We ran PET-OMAD-S (machine-learned potential) on K2CuSb [Cmcm] (-1% biaxial strain in the (001) plane) and found that its average volume per atom is 31.0 Å^3/atom.
When Mn3Ni6P5Sr [P63/mmc] is calculated with DFT (PBE), the average volume per atom is 13.1 Å^3/atom.